| Compound | Space group | System | Method | Remark | Isotropic ⁸⁹Y hyperfine coupling a [MHz] | Axial ⁸⁹Y hyperfine coupling b (A∥ = a + 2b) [MHz] |
|---|---|---|---|---|---|---|
| cubic yttrium oxide | Ia-3 | hafnium-oxygen pair (Hf_Y–O_i), charge 0, spin 1/2, on the Y site with 6 O at a mean 2.28 Å, about C1 symmetry, nucleus: Y with 7 O at 2.23 to 2.52 Å, 2.52 Å from the atom with the most spin | PBEsol on HSE06 geometries | this charge is never the stable one; the isotropic part lacks core polarization | 0.97 | -1.26 |